Compound	Space group	Method	Calculated band gap [eV]
CaPtAl	No. 57	BEEF-vdW	0.00